Relaxed structures from a DFT study of Si on P's site at the In core of the 90° Shockley partial in InP (F-43m)

They can include metastable forms and reference structures, such as a clean host or a free molecule. Learned potentials proposed many of the starting structures, and made any amorphous part.

The defect in the dipole's cell (In288P287Si, charge +1), relaxed in r2SCAN:
576
Lattice="20.4103 -20.5032 0.021 22.9027 20.5032 -0.0398 0 0 16.707" pbc="T T T"
In 23.63 -16.652 0.018
In 18.701 -13.245 0.01
P 11.418 -10.682 0.025
In 30.706 -6.42 0.018
In 9.007 -6.323 0.018
P 30.786 -3.856 0.004
P 37.705 -3.93 -0.001
P 8.993 -3.744 0.021
In 3.997 -2.981 0.014
In 1.146 0.429 0.01
P 36.881 2.929 -0.006
P 17.385 6.378 -0.007
P 24.588 6.423 -0.01
P 31.877 6.354 0.039
In 19.786 7.245 -0.012
In 34.304 7.238 -0.005
In 27.012 7.274 -0.002
P 12.654 9.809 -0.016
P 19.828 9.804 -0.001
P 27.064 9.839 -0.006
In 15.05 10.636 0.027
In 22.226 10.679 -0.012
In 29.486 10.705 0.009
P 22.193 13.241 -0.016
P 29.487 13.278 -0.011
In 17.402 14.027 -0.006
In 24.599 14.101 -0.02
P 24.485 16.66 -0.035
In 19.652 17.49 -0.03
P 3.584 -0.439 0.083
In 8.364 0.554 0.058
In 31.859 3.776 0.111
P 15.014 13.182 0.085
In 33.191 -3.084 0.287
P 33.939 -0.615 0.902
P 36.012 -0.631 1.743
P 12.78 -3.814 2
P 30.046 -0.493 2
P 15.614 -0.412 1.961
P 22.914 -0.428 2.043
In 18.073 0.416 2.026
In 25.36 0.449 1.982
In 40.868 0.442 2.041
In 11.397 0.677 2.028
In 9.056 7.321 2.039
In 23.245 17.507 2.05
P 22.868 20.054 2.047
P 17.635 -17.515 2.091
In 20.044 -16.652 2.098
P 19.916 -14.099 2.095
P 27.08 -14.028 2.077
In 15.031 -13.284 2.101
In 22.319 -13.24 2.095
P 15.04 -10.707 2.097
P 22.287 -10.684 2.087
P 29.447 -10.647 2.078
In 31.861 -9.883 2.085
In 10.212 -9.782 2.117
In 17.464 -9.837 2.095
In 24.682 -9.812 2.088
P 17.521 -7.269 2.093
P 24.721 -7.259 2.08
P 31.849 -7.348 2.089
P 10.236 -7.196 2.11
In 12.689 -6.375 2.059
In 19.945 -6.412 2.085
In 27.119 -6.409 2.08
P 20.094 -3.851 2.083
P 27.227 -3.853 2.068
P 5.275 -3.798 2.109
In 36.523 -3.143 2.101
In 15.251 -2.96 2.053
In 22.516 -2.972 2.068
In 29.624 -3.034 2.088
In 7.71 -2.912 2.121
In 4.862 0.444 2.125
P 4.41 2.981 2.079
P 18.433 2.961 2.06
P 25.686 2.994 2.053
P 11.34 3.185 2.1
In 35.544 3.71 2.08
In 20.844 3.841 2.061
In 28.146 3.824 2.067
In 6.752 3.939 2.07
In 13.773 3.916 2.072
P 35.506 6.306 2.07
P 20.977 6.398 2.076
P 28.231 6.391 2.078
P 13.821 6.453 2.077
In 30.667 7.232 2.13
In 16.229 7.251 2.085
In 23.383 7.276 2.076
P 16.242 9.797 2.109
P 23.435 9.837 2.078
P 30.702 9.814 2.096
In 18.635 10.654 2.087
In 25.848 10.701 2.079
P 18.593 13.208 2.09
P 25.833 13.266 2.071
In 20.981 14.081 2.074
In 28.253 14.137 2.076
P 20.856 16.638 2.057
In 34.232 -6.534 2.22
P 7.372 -0.348 2.234
P 33.029 2.882 2.249
P 34.172 -3.997 2.409
In 32.35 0.415 2.646
In 28.82 0.43 4.031
In 37.098 0.421 3.993
In 11.617 -2.974 4.12
P 12.297 -0.478 4.071
P 19.24 -0.425 4.147
P 26.43 -0.433 4.117
P 39.582 -0.443 4.058
In 1.172 0.43 4.145
In 21.702 0.435 4.129
P 14.904 2.981 4.142
P 22.043 2.982 4.142
P 36.853 2.963 4.149
In 39.295 3.827 4.132
In 24.47 3.852 4.14
P 24.465 16.652 4.141
In 19.652 17.521 4.132
P 21.238 -17.525 4.183
In 23.632 -16.658 4.191
P 16.28 -14.118 4.182
P 23.508 -14.105 4.183
In 18.698 -13.256 4.181
In 25.893 -13.231 4.186
P 11.421 -10.695 4.197
P 18.68 -10.696 4.176
P 25.852 -10.683 4.177
In 13.842 -9.805 4.185
In 21.091 -9.834 4.175
In 28.245 -9.849 4.171
P 21.143 -7.275 4.167
P 28.249 -7.311 4.171
P 13.878 -7.227 4.177
In 30.664 -6.583 4.183
In 16.316 -6.377 4.173
In 23.544 -6.399 4.166
In 9.032 -6.269 4.202
P 30.644 -4.061 4.162
P 37.716 -3.905 4.201
P 16.432 -3.805 4.173
P 23.684 -3.843 4.155
P 9.056 -3.658 4.214
In 3.969 -2.988 4.184
In 18.894 -2.973 4.162
In 26.087 -2.979 4.153
P 3.593 -0.44 4.161
In 14.694 0.423 4.174
P 29.344 2.949 4.177
P 7.851 3.126 4.18
In 17.301 3.837 4.161
In 10.201 4.045 4.219
P 31.872 6.345 4.242
P 17.396 6.392 4.175
P 24.596 6.415 4.156
P 10.234 6.561 4.151
In 34.306 7.222 4.165
In 12.652 7.302 4.168
In 19.794 7.25 4.167
In 27.019 7.275 4.161
P 12.644 9.839 4.169
P 19.829 9.805 4.172
P 27.074 9.844 4.163
In 15.055 10.618 4.206
In 22.225 10.678 4.167
In 29.497 10.721 4.176
P 22.188 13.236 4.161
P 29.51 13.303 4.163
In 17.404 14.043 4.184
In 24.591 14.095 4.156
In 31.843 3.767 4.331
P 15.034 13.156 4.26
In 8.373 0.62 4.433
In 32.931 -3.12 4.488
P 32.251 -0.631 5.126
In 10.816 0.617 5.802
P 30.169 -0.625 5.943
P 36.134 -0.505 6.139
In 40.843 0.424 6.147
P 17.535 -7.263 6.247
P 20.104 -3.848 6.236
In 29.585 -3.119 6.234
In 22.524 -2.971 6.242
P 22.9 -0.427 6.215
In 25.319 0.464 6.221
P 18.47 2.972 6.246
P 25.664 3.006 6.239
P 11.415 3.073 6.213
In 20.876 3.841 6.239
In 13.809 3.884 6.246
In 28.109 3.853 6.236
P 13.828 6.432 6.24
In 23.395 7.267 6.246
P 25.808 13.239 6.245
In 20.984 14.094 6.246
In 28.223 14.096 6.246
P 20.851 16.653 6.225
In 23.242 17.52 6.227
P 22.883 20.071 6.192
P 17.608 -17.529 6.263
In 20.024 -16.669 6.269
P 19.905 -14.112 6.271
P 27.071 -14.048 6.289
In 22.309 -13.251 6.272
In 15.076 -13.245 6.274
P 15.062 -10.681 6.266
P 22.278 -10.693 6.266
P 29.441 -10.639 6.27
In 31.855 -9.865 6.285
In 10.217 -9.787 6.284
In 17.483 -9.825 6.261
In 24.672 -9.818 6.262
P 24.708 -7.266 6.258
P 31.85 -7.327 6.295
P 10.235 -7.199 6.286
In 19.956 -6.406 6.251
In 27.107 -6.433 6.26
In 12.678 -6.334 6.276
P 5.21 -3.851 6.272
P 27.19 -3.881 6.254
P 12.747 -3.747 6.293
In 36.518 -3.052 6.275
In 7.617 -2.934 6.283
In 15.249 -2.931 6.286
P 6.999 -0.439 6.331
In 4.63 0.426 6.311
In 18.102 0.426 6.283
P 4.368 2.982 6.275
In 35.639 3.834 6.28
In 6.726 3.907 6.292
P 20.99 6.4 6.251
P 28.22 6.412 6.257
P 35.556 6.393 6.256
In 9.041 7.328 6.254
In 16.228 7.255 6.268
In 30.655 7.257 6.306
P 16.244 9.801 6.293
P 23.432 9.826 6.253
P 30.698 9.83 6.271
In 18.639 10.651 6.262
In 25.844 10.679 6.252
P 18.603 13.202 6.263
In 34.243 -6.525 6.364
P 15.643 -0.387 6.378
P 33.216 2.936 6.431
P 34.198 -3.982 6.482
In 33.85 0.462 6.82
P 10.527 -0.467 8.101
P 26.613 -0.418 8.241
In 29.108 0.44 8.183
In 37.377 0.396 8.172
P 13.903 -7.253 8.336
P 21.141 -7.264 8.345
In 16.34 -6.412 8.341
In 23.546 -6.389 8.346
P 16.489 -3.856 8.326
P 23.692 -3.828 8.334
In 18.931 -2.993 8.334
In 11.278 -2.934 8.28
In 26.097 -2.948 8.334
P 19.354 -0.457 8.313
P 39.771 -0.456 8.287
In 21.755 0.442 8.309
P 36.883 2.926 8.348
P 7.923 2.988 8.34
P 22.058 2.99 8.332
P 29.375 2.98 8.305
P 14.998 3.109 8.334
In 39.301 3.836 8.329
In 10.274 3.924 8.311
In 17.373 3.906 8.339
In 24.475 3.867 8.332
P 24.591 6.421 8.342
P 10.243 6.467 8.313
In 34.304 7.237 8.348
In 12.648 7.266 8.328
In 19.83 7.286 8.343
P 12.648 9.805 8.337
P 27.052 9.824 8.347
In 22.239 10.694 8.342
P 29.444 13.238 8.343
P 22.191 13.251 8.338
In 17.402 14.028 8.348
In 24.596 14.101 8.334
P 24.467 16.658 8.32
In 19.656 17.491 8.324
P 21.213 -17.529 8.365
In 23.601 -16.654 8.375
P 16.287 -14.111 8.365
P 23.504 -14.096 8.364
In 18.704 -13.249 8.363
In 25.879 -13.185 8.358
P 11.418 -10.683 8.379
P 18.681 -10.688 8.353
P 25.868 -10.638 8.353
In 13.846 -9.823 8.356
In 21.091 -9.825 8.353
In 28.265 -9.784 8.351
P 28.301 -7.236 8.353
In 8.955 -6.385 8.376
In 30.706 -6.419 8.371
P 30.787 -3.854 8.358
P 37.707 -3.928 8.352
P 8.858 -3.827 8.379
In 3.974 -2.985 8.37
P 3.551 -0.445 8.437
In 1.123 0.423 8.366
In 8.15 0.412 8.428
P 17.438 6.447 8.352
P 31.876 6.354 8.392
In 27.012 7.264 8.35
P 19.843 9.835 8.353
In 15.045 10.635 8.382
In 29.472 10.675 8.363
P 15.014 13.182 8.438
In 14.522 0.597 8.506
In 31.857 3.776 8.463
In 33.193 -3.084 8.64
P 33.941 -0.614 9.256
In 12.048 0.609 9.807
P 36.015 -0.631 10.097
P 12.764 -3.737 10.29
In 25.372 0.453 10.336
P 27.074 -14.05 10.426
P 15.045 -10.714 10.443
P 22.285 -10.683 10.442
P 29.441 -10.648 10.428
In 31.857 -9.882 10.437
In 17.468 -9.843 10.443
In 24.679 -9.807 10.442
P 17.529 -7.277 10.437
P 24.719 -7.252 10.434
P 31.848 -7.347 10.442
In 19.949 -6.412 10.435
In 27.116 -6.401 10.437
In 12.682 -6.319 10.387
P 20.105 -3.85 10.43
P 27.223 -3.845 10.423
In 22.524 -2.965 10.421
In 29.623 -3.031 10.441
In 15.286 -2.944 10.391
P 15.902 -0.453 10.403
P 30.039 -0.49 10.352
P 22.931 -0.422 10.396
In 18.27 0.423 10.427
In 40.876 0.439 10.406
P 4.384 2.975 10.433
P 18.497 2.979 10.424
P 25.69 2.999 10.412
P 11.418 3.05 10.38
In 35.544 3.709 10.433
In 28.149 3.826 10.423
In 6.737 3.907 10.391
In 20.889 3.855 10.427
In 13.781 3.951 10.396
P 35.506 6.305 10.424
P 21 6.411 10.432
P 28.234 6.392 10.434
P 13.837 6.483 10.429
In 9.045 7.32 10.381
In 16.243 7.271 10.439
In 23.4 7.282 10.433
P 23.437 9.84 10.433
In 18.641 10.666 10.443
In 25.849 10.696 10.435
P 18.596 13.218 10.446
P 25.82 13.258 10.427
In 20.983 14.087 10.431
In 28.236 14.12 10.435
P 20.856 16.643 10.415
In 23.245 17.509 10.412
P 22.88 20.058 10.426
P 17.632 -17.518 10.45
In 20.04 -16.655 10.46
P 19.914 -14.101 10.452
In 15.032 -13.29 10.452
In 22.316 -13.24 10.453
In 10.217 -9.778 10.472
P 10.24 -7.191 10.458
P 5.236 -3.822 10.467
In 36.524 -3.143 10.456
In 7.658 -2.929 10.508
In 4.786 0.432 10.509
In 30.67 7.233 10.486
P 16.248 9.814 10.464
P 30.705 9.814 10.451
In 34.232 -6.535 10.574
P 7.235 -0.389 10.647
P 33.027 2.882 10.602
P 34.173 -3.997 10.763
In 32.347 0.415 10.997
P 12.32 -0.422 12.168
In 37.098 0.422 12.348
P 39.582 -0.442 12.418
In 28.818 0.432 12.389
In 10.234 3.999 12.441
P 21.24 -17.525 12.546
P 16.279 -14.118 12.537
P 23.509 -14.106 12.541
In 18.697 -13.255 12.537
In 25.894 -13.232 12.527
P 18.679 -10.695 12.531
P 25.851 -10.683 12.527
In 13.842 -9.803 12.52
In 21.089 -9.832 12.529
In 28.245 -9.849 12.523
P 21.141 -7.273 12.522
P 28.247 -7.31 12.524
P 13.88 -7.226 12.489
In 30.663 -6.583 12.536
In 16.323 -6.394 12.518
In 23.542 -6.395 12.521
In 9.044 -6.251 12.549
P 30.643 -4.06 12.514
P 16.453 -3.832 12.506
P 23.683 -3.839 12.512
In 18.908 -2.98 12.512
In 26.086 -2.974 12.51
In 11.665 -2.895 12.451
P 26.428 -0.428 12.479
In 1.182 0.43 12.538
In 14.715 0.386 12.473
In 21.773 0.437 12.516
P 14.909 2.965 12.463
P 22.06 2.989 12.518
P 29.344 2.95 12.535
P 36.852 2.963 12.504
P 7.868 3.108 12.495
In 17.294 3.832 12.496
In 39.295 3.827 12.489
In 24.482 3.859 12.506
P 17.403 6.389 12.523
P 24.603 6.421 12.517
P 10.243 6.529 12.465
In 34.306 7.223 12.519
In 12.648 7.311 12.508
In 19.799 7.252 12.517
In 27.025 7.28 12.519
P 12.642 9.846 12.522
P 19.832 9.807 12.526
P 27.079 9.849 12.519
In 22.228 10.68 12.522
In 29.503 10.728 12.53
P 22.19 13.238 12.518
P 29.52 13.311 12.515
In 17.404 14.044 12.541
In 24.593 14.096 12.515
P 24.468 16.653 12.504
In 19.653 17.522 12.491
In 23.635 -16.66 12.551
P 11.421 -10.694 12.551
P 37.716 -3.904 12.558
P 9.09 -3.642 12.555
In 3.972 -2.989 12.554
P 3.606 -0.44 12.591
P 19.343 -0.443 12.56
P 31.873 6.346 12.599
In 15.055 10.621 12.56
P 15.034 13.159 12.616
In 8.397 0.601 12.737
In 31.842 3.768 12.686
In 32.93 -3.12 12.841
P 32.249 -0.631 13.477
In 10.899 0.654 13.97
P 30.169 -0.626 14.298
P 36.129 -0.505 14.491
In 40.838 0.428 14.508
P 11.395 3.12 14.503
In 13.784 3.899 14.532
P 17.611 -17.525 14.621
In 20.028 -16.665 14.629
P 19.905 -14.109 14.628
P 27.084 -14.037 14.63
In 15.073 -13.239 14.625
In 22.31 -13.249 14.626
P 15.057 -10.675 14.611
P 22.277 -10.691 14.621
P 29.449 -10.651 14.614
In 31.857 -9.863 14.639
In 10.217 -9.781 14.639
In 17.48 -9.825 14.617
In 24.672 -9.819 14.613
P 17.531 -7.265 14.605
P 24.706 -7.267 14.611
P 31.849 -7.325 14.649
P 10.244 -7.194 14.632
In 12.694 -6.359 14.598
In 19.953 -6.41 14.609
In 27.106 -6.435 14.615
P 20.102 -3.853 14.598
P 27.189 -3.884 14.609
P 5.257 -3.828 14.629
P 12.78 -3.796 14.593
In 29.584 -3.12 14.588
In 36.516 -3.051 14.629
In 15.256 -2.982 14.609
In 22.523 -2.974 14.604
In 7.686 -2.936 14.645
P 22.919 -0.433 14.613
In 18.102 0.419 14.63
In 25.332 0.464 14.597
P 4.404 2.984 14.626
P 18.435 2.965 14.601
P 25.669 3.007 14.604
In 20.851 3.838 14.6
In 35.638 3.835 14.634
In 6.756 3.925 14.596
In 28.113 3.856 14.596
P 13.831 6.442 14.58
P 20.981 6.396 14.607
P 28.222 6.415 14.616
P 35.556 6.394 14.609
In 9.063 7.313 14.573
In 16.23 7.254 14.611
In 23.388 7.268 14.603
P 16.246 9.799 14.646
P 23.435 9.829 14.608
P 30.7 9.836 14.626
In 18.64 10.649 14.615
In 25.849 10.688 14.607
P 18.604 13.2 14.618
P 25.826 13.251 14.6
In 20.984 14.093 14.603
In 28.244 14.115 14.601
P 20.853 16.652 14.582
In 23.244 17.519 14.588
P 22.875 20.069 14.564
In 34.243 -6.524 14.718
P 15.645 -0.437 14.677
In 4.733 0.436 14.706
In 30.656 7.262 14.662
P 34.196 -3.981 14.836
P 7.151 -0.419 14.756
P 33.215 2.936 14.785
In 33.846 0.462 15.173
Si 11.507 -0.318 16.382
In 29.115 0.438 16.541
In 37.369 0.398 16.523
P 39.758 -0.458 16.638
P 26.624 -0.425 16.608
In 14.239 0.488 16.628
In 10.294 3.97 16.618
P 21.237 -17.522 16.717
P 16.283 -14.104 16.718
P 23.514 -14.095 16.715
In 25.889 -13.184 16.704
P 18.676 -10.684 16.711
P 25.873 -10.638 16.703
In 13.848 -9.826 16.708
In 21.089 -9.826 16.708
In 28.273 -9.797 16.699
P 13.9 -7.26 16.685
P 21.138 -7.265 16.703
P 28.304 -7.246 16.704
In 16.335 -6.412 16.7
In 23.545 -6.396 16.702
P 16.473 -3.855 16.692
P 23.692 -3.835 16.693
In 18.916 -3.003 16.69
In 26.097 -2.953 16.691
In 11.478 -2.892 16.657
P 19.3 -0.461 16.69
In 21.716 0.437 16.68
P 14.833 2.999 16.666
P 22.039 2.985 16.687
P 29.379 2.978 16.661
P 7.939 3.069 16.691
In 17.256 3.82 16.685
In 39.298 3.842 16.682
In 24.462 3.868 16.688
P 10.256 6.5 16.663
In 12.665 7.273 16.675
